First-principles data

CoAsTe (space group P213), (001) surface, 5.9 Å film | DFT-r2SCAN | calculated E_g (direct): 0.338 eV
thortveitite-type indium digermanate, Cu dopant on a Ge site, substituted fraction x = 1/6 | WC | total spin moment m_s of the cell: 1 Bohr magnetons | largest on-site spin moment: 0.316 Bohr magnetons
Ge₇C₅ (space group Cm), Mn dopant on a Ge site (site 5 of 7), substituted fraction x = 1/21 | MACE-MPA-0 (machine-learned potential) (remark: doubtful: it relaxed to a cell whose proportions differ from the given one's by over 8%) | substitution energy: -0.31 eV
Hf2CuGe2 (space group C2/m), (010) surface, 3.8 Å film | SevenNet-0 (machine-learned potential) | specific surface energy: 1.74 J/m^2